DFT results

Crystal  Space group  Method  Elastic stiffness constant C13 [GPa]  Elastic stiffness constant C33 [GPa]  Elastic stiffness constant C44 [GPa]  ν_H  Aggregate compressional wave velocity V_P [km s⁻¹]  v_t (polycrystal) [km s⁻¹]
VRu₂Zn  P4/mmm, #123  vdW-DF3-opt2  185.2  284.6  93.06  0.328  5.954  3.013